Calculations on CeBiMg2Mo6O24 in P21 with DFT-r2SCAN (remark: the magnetic order is undecided) yield a net moment of 0.0 μB/atom.